First-principles data

When Ni5Al7 (No. 25) is calculated with PBEsol+DMFT, the largest local d moment surviving at long times in the paramagnet is 0.053 Bohr magnetons, the maximum short-time (τ = 0) d-shell moment is 0.972 Bohr magnetons and the quasiparticle mass renormalization is 1.167. We ran TPSS on ReHfSnS6 (No. 156) and found that its electronic DOS in a window of about ±0.2 eV centered on the Fermi energy is 0.270 states/eV per atom, its near-EF spin polarization is 54.68 % and its maximum spin magnetic moment on a single atom is 0.845 Bohr magnetons. We ran r2SCAN on CaCu2GeSe4 (I-4) and found that its absorption edge at α = 10 μm⁻¹ is 1.257 eV, its spectral reflectance at 589 nm is 23.72 %, its index of refraction at 589 nm is 2.411, its k at 589 nm is 1.004, its index of refraction at 193 nm is 2.075 and its k at 193 nm is 1.652. We ran SevenNet-l3i5 (machine-learned potential) on In3Ga2Sb5 (I-4m2) (+4.5% shear strain between [110] and [001]) and found that its E(ε) − E(0) is 3.596 meV atom⁻¹ and its τ is 0.758 GPa. We ran r2SCAN on W2Nb3 (No. 12) and found that its compression modulus is 226 GPa. We ran LDA on Al2CoPd6 (No. 69) and found that its electronic DOS in a window of about ±0.2 eV centered on the Fermi energy is 0.989 states/eV per atom, its near-EF spin polarization is -65.73 % and its maximum spin magnetic moment on a single atom is 1.707 Bohr magnetons. We ran r2SCAN+D3(BJ)-ATM on ordered Zr0.5Ti1.5B (No. 2) (ε_biax = -0.75% in the (100) plane) and found that its cell volume per atom is 13.7 Å³ per atom. When Al6Si5 (No. 167) (+2% uniaxial deformation along [0001]) is calculated with LDA, the cell volume per atom is 18.9 Å³ per atom. We ran rev-vdW-DF2 on SbTeSe4 (No. 10) and found that its electronic DOS in a window of about ±0.4 eV centered on the Fermi energy is 0.367 states/eV per atom. When Ti8Ir3Cu5 (P4mm) (on the lattice of Ti8Co3Cu5) is calculated with r2SCAN, the ⟨dNN⟩ is 2.553 Å and the avg. NN distance at the Ir site (14 neighbors) is 2.783 Å. When PbAs2S4 (R-3m) is calculated with r2SCAN+rVV10, the compression modulus is 43 GPa. When PdTeO3 (No. 11) ((001) in-plane biaxial strain of +2%, no out-of-plane cell relaxation) is calculated with GW (G₀W₀@r2SCAN), the absorption edge at α = 10 μm⁻¹ is 3.125 eV, the spectral reflectance at 589 nm is 17.04 %, the index of refraction at 589 nm is 2.406, the k at 589 nm is 0.000, the index of refraction at 193 nm is 2.164 and the k at 193 nm is 1.089. When Hg6S2SeTe3 (P3m1) is calculated with mTASK, the theoretical electronic band gap is 0.00 eV. When Mg2GeO4 (I4/mmm) (at 16 GPa) is calculated with vdW-DF-cx, the hole eff. mass (directional harmonic avg.) is 1.220 mₑ. We ran PBEsol+DMFT on V2S3 (R-3c) and found that its largest local d moment surviving at long times in the paramagnet is 0.909 Bohr magnetons, its maximum short-time (τ = 0) d-shell moment is 2.027 Bohr magnetons and its quasiparticle mass renormalization is 2.275. When Ni4Pt2PdFe (No. 115) is calculated with r2SCAN, the cell volume per atom is 12.6 Å³ per atom. When Ga2Hg2Sr (No. 129) (ε_biax = -1% in the (110) plane) is calculated with r2SCAN, the E(ε) − E(0) is 1.782 meV atom⁻¹ and the mean in-plane stress σ∥ (positive = tensile) is -1.025 GPa. When CdBa2Sb2 (No. 36) is calculated with SevenNet-l3i5 (machine-learned potential), the E_form is -0.89 eV/atom. When Al4CuIr3La2 (No. 115) is calculated with optPBE-vdW, the electronic DOS in a window of about ±0.2 eV centered on the Fermi energy is 0.747 states/eV per atom. When MoCe2O6 (No. 121) is calculated with rMS-RPBEl, the electronic DOS in a window of about ±0.2 eV centered on the Fermi energy is 0.951 states/eV per atom, the near-EF spin polarization is 99.42 % and the maximum spin magnetic moment on a single atom is 0.874 Bohr magnetons. When CSi5 (No. 155) (ε_biax = -1% in the (0001) plane) is calculated with PBEsol, the cell volume per atom is 15.8 Å³ per atom. When Sc6As3Sb2Bi (C2/m) is calculated with PBEsol, the electronic DOS in a window of about ±0.4 eV centered on the Fermi energy is 0.250 states/eV per atom. We ran r2SCAN on chalcopyrite AgAlS2 (I-42d) (-1% biaxial strain in the (100) plane) and found that its E(ε) − E(0) is 0.939 meV atom⁻¹ and its mean in-plane stress σ∥ (positive = tensile) is -0.689 GPa. When SrO2 (No. 15) (under +1.5% shear between [010] and [001]) is calculated with vdW-DF-cx, the E(ε) − E(0) is 0.330 meV atom⁻¹ and the τ is 0.484 GPa.